DFT results

NiAs-type baria; WC; cell volume per atom 20.2 A^3/atom
Sc6Sn2As (P-62m); PET-MAD-S 1.6 (machine-learned potential); cell volume per atom 22.3 A^3/atom
Hf8NiPd (P4/mmm); r²SCAN; cell volume per atom 20.1 A^3/atom
MgHfZrAg (P4mm); PET-MAD-S 1.6 (machine-learned potential); cell volume per atom 20.9 A^3/atom
RuRhCo2Al4 (I4/mmm), +1.5% biaxial strain in the (001) plane; HSE; cell volume per atom 12.4 A^3/atom
La4GeAsSe2 (Cmmm); GGA-PBEsol; cell volume per atom 28.1 A^3/atom
FePb2C6N6 (P-3); r2SCAN+rVV10; cell volume per atom 15.4 A^3/atom
TaWMo4CuIr (Pmm2), +1% biaxial strain in the (010) plane; MACE-MPA-0 (machine-learned potential); cell volume per atom 15.7 A^3/atom